[ωB97M-V//ωB97X-D3(BJ)] gas-phase dissociative ionization e⁻ + AsH2Me → AsH2⁺ + CH3 + 2 e⁻ (remark: not checked against measurements): thermochemical threshold energy at 0 K = 11.95 eV
[B2GP-PLYP-D3(BJ)//ωB97X-D3(BJ)] gas-phase dissociative ionization e⁻ + HfCl4(PMe3) → HfCl4 + PMe3⁺ + 2 e⁻ (remark: not checked against measurements): thermochemical threshold energy at 0 K = 8.88 eV
[CCSD(T)//ωB97X-D3(BJ)] gas-phase ion-pair formation e⁻ + Te(OH)(OMe) → Te(OMe)⁺ + OH⁻ + e⁻ (remark: not checked against measurements): thermochemical threshold energy at 0 K = 9.43 eV
[ωB97M-V//ωB97X-D3(BJ)] electron-impact dissociative attachment of SbCl2(NCO) gas forming SbCl(NCO) and Cl⁻ (remark: not checked against measurements): thermochemical threshold energy at 0 K = -0.21 eV